First-principles data

At the r²SCAN with HSE06 band edges level, v$_\text{N}$ in MgCa$_2$Li$_4$Si$_2$N$_6$ [C2/m] (Wyckoff 8j, (x, y, z) = (0.18, 0.14, 0.25), defect E$_f$ minimized over growth conditions) (remark: further charges may be stable) shows a formation energy with Fermi level at valence band top (charge -3) of 14.84 eV.
At the r²SCAN with HSE06 band edges level, H$_\text{i}$ in triclinic W$_2$La$_2$O$_9$ (growth conditions giving the lowest defect formation energy) shows a formation energy with Fermi level in mid gap of -0.31 eV.
According to r²SCAN with HSE06 band edges, F$_\text{S}$ in BiAgSCl$_2$ [Cmcm] has a transition level above valence band (+1/0) of 1.55 eV, a transition level below conduction band (+1/0) of 0.41 eV, a transition level above valence band (0/-1) of 1.65 eV and a transition level below conduction band (0/-1) of 0.31 eV.
According to r²SCAN+U, the (001) surface of tetragonal CoBa$_2$Si$_2$O$_7$ (2 Ba termination above 2 O) has a moment within spheres of topmost atoms (Co) of 2.52 μB.